{"compound": "zinc selenide", "space_group": "F-43m", "system": "Li interstitial at the (111) ISF, charge state +1", "method": "r²SCAN", "remark": "not checked against measurements", "minimum segregation energy over sites in the planar fault, for the side of the polar fault on which the defect has the lower energy, negative if bound to the fault [eV]": 0.010, "dopant segregation energy at the most favorable site near the fault, taken from the side of the polar fault with the lower dopant energy, negative values meaning segregation is favored [eV]": 0.005}
{"compound": "Al", "space_group": "Fm-3m", "system": "interstitial N at the coherent twin boundary on (111)", "method": "PBEsol on rescaled r2SCAN geometries (VASP)", "remark": "not checked against measurements", "E_seg at the most favorable fault site, negative for attraction to the fault [eV]": -0.009}
{"compound": "single Cu-for-Si substitution 0.6 Å under the mixed Co–Si termination of CoSi(100)", "method": "rev-vdW-DF2", "remark": "this method missed its lab check on pure metals", "ΔE_seg (this site minus the equivalent site at 4.4 Å depth) [eV]": -0.05}
{"compound": "gallium nitride", "space_group": "P63mc", "system": "Zr_Ga at the PSF on the (11-20) plane, displacement vector 1/2[1-101], charge state +1", "method": "r²SCAN", "remark": "not checked against measurements", "segregation energy at the site closest to the fault plane (negative = bound) [eV]": -0.118}
{"compound": "Pt", "space_group": "Fm-3m", "system": "Bi on Pt's site at the intrinsic stacking fault on (111)", "method": "PBEsol on r2SCAN geometries", "remark": "not checked against measurements", "segregation energy at the site closest to the fault plane (negative = bound) [eV]": -0.338}
{"compound": "Ir", "space_group": "Fm-3m", "system": "P on Ir's site at the intrinsic stacking fault on (111)", "method": "RPBE on r2SCAN geometries", "remark": "not checked against measurements; a lower structure may be missing", "segregation energy at the site closest to the fault plane (negative = bound) [eV]": -0.333}
{"compound": "indium nitride", "space_group": "P63mc", "system": "O substituting for N at the I2 intrinsic stacking fault on (0001), charge state +1", "method": "r²SCAN", "remark": "not checked against measurements", "dopant segregation energy at the site closest to the fault plane, taken from the side of the polar fault with the lower dopant energy, negative values meaning segregation is favored [eV]": 0.086, "dopant segregation energy at the most favorable site near the fault, taken from the side of the polar fault with the lower dopant energy, negative values meaning segregation is favored [eV]": 0.000}
{"compound": "AlN", "space_group": "F-43m", "system": "Zr on Al's site at the intrinsic stacking fault on (111), charge +1", "method": "r2SCAN (VASP)", "remark": "not checked against measurements; uncertain by about 0.02 eV from the potential step across the fault", "dopant segregation energy at the site closest to the fault plane, taken from the side of the polar fault with the lower dopant energy, negative values meaning segregation is favored [eV]": 0.188, "dopant segregation energy at the most favorable site near the fault, taken from the side of the polar fault with the lower dopant energy, negative values meaning segregation is favored [eV]": -0.063}